First-principles data

compound	symmetry	system	method	remark	result
O/Mo(110) (2×1), 0.5 ML in threefold hollow sites	-	band of the C-H stretch of CH3 bonded to N (the lower in wavenumber of 2 such; one mode per cell) at the reacting site after the step SiMe3(NMe2) → SiMe3* + NMe2*, in-plane cell area of 1.1 nm²	DFT (PBEsol)	such values missed their lab check in r2SCAN+rVV10; the product may have lower forms	harmonic wavenumber 2667 cm-1
alpha-cristobalite SiO2 (101) surface carrying 4.9 × 10¹⁴ single silanols/cm²	-	band of the antisymmetric C-H stretch of CH3 bonded to C (6 modes per cell) at the reacting site after the step O-HfCl3* + tBuOH → O-HfCl2(OtBu)* + HCl (earlier: HfCl4 binds at O-H and loses Cl as HCl), in-plane cell area of 1.6 nm²	rev-vdW-DF2	such values missed their lab check in r2SCAN+rVV10; the product may have lower forms	harmonic wavenumber (intensity-weighted mean) 3018 cm-1
zinc blende Si0.5Ge0.5	-	O-O pair (O_i–O_i), an ordered alloy, charge 0, Cs symmetry, local vibrational mode: the highest of 7, mainly a stretch of Si-O	HSE06 at r2SCAN's lattice	-	harmonic wavenumber (64-site cell, one k-point) 987 cm-1
amorphous InGaZnO4 with 6.9 OH per nm²	-	band of the O-H stretch of hydrogen-bonded OH bonded to Si (one mode per cell) at the reacting site after the step O-Si(SiCl3)Cl2* + H2O → O-Si(SiCl3)Cl(OH)* + HCl (earlier: Si2Cl6 binds at O-H and loses Cl as HCl; SiCl3 = trichlorosilyl), 1.2 nm² cell	r2SCAN+rVV10	such values missed their lab check in r2SCAN+rVV10; one small patch, and a learned potential made the glass; the product may have lower forms	harmonic wavenumber 3100 cm-1; harmonic wavenumber with D in place of H 2264 cm-1
otherwise H-passivated Si(001)-(2×1) surface	-	band of the scissor of GeH2 bonded to two Ge (one mode per cell) at the reacting site after the step Ge2H6(g) → Ge2H5* + H* (at the two atoms of one dimer (bare Ge and bare Ge)), in-plane cell area of 2.4 nm²	r2SCAN+rVV10	the product may have lower forms	harmonic wavenumber 859 cm-1; harmonic wavenumber with D in place of H 612 cm-1
bare Ru(0001)	-	band of the bend of CH bonded to two C and Ru (the 5th highest in wavenumber of 6 such; one mode per cell) at the reacting site before the step C5H5* → C5H4* + H* (earlier: Cp is adsorbed alone), 1.0 nm² cell	DFT (PBEsol)	such values missed their lab check in r2SCAN+rVV10	harmonic wavenumber 858 cm-1
Hf1 O2	#29	N-Zr pair (N_O–Zr_Hf), charge +3, at a 3-fold site of O, C1 symmetry, local vibrational mode: the highest of 2, mainly a stretch of O-N	HSE06 at r2SCAN's lattice	its lab check passed, but had no case like this	harmonic wavenumber 1002 cm-1
pristine Cu(111) slab	-	band of the antisymmetric Mo-Cl stretch of Cl bonded to Cu and Mo (one mode per cell) at the reacting site after the step MoO2Cl2 → MoOCl2* + O*, in-plane cell area of 0.9 nm²	DFT (PBEsol)	such values missed their lab check in r2SCAN+rVV10; the product may have lower forms	harmonic wavenumber 373 cm-1